Computed values

## ordered In0.5Al0.5P (R3m, rhombohedral)
DFT (PBE) results
lattice constant a: 4.050 angstrom
c-axis length: 79.57 angstrom
density ρ: 3.593 g/cm³
average nearest-neighbor distance ⟨dNN⟩: 2.443 angstrom
shortest center-to-vertex distance in the In coordination polyhedron: 2.525 angstrom
longest In bond length in the first coordination shell: 2.583 angstrom